{"formula": "hcp aluminum(10-10) surface", "sg": "P63/mmc", "case": "film 4.9 angstroms in thickness", "xc": "PW91", "computed energy gap [eV]": 0.0, "measured": "bulk Al (Fm-3m): band gap = 0 eV (a metal, no gap)"}
{"formula": "rock-salt scandium arsenide", "sg": "Fm-3m", "case": "neutral point defect Cu_i, 32-atom host supercell, Sc-rich regime", "xc": "DFT (LDA)", "remark": "doubtful: it includes the strain energy of another functional's geometry", "formation enthalpy [eV]": 0.3}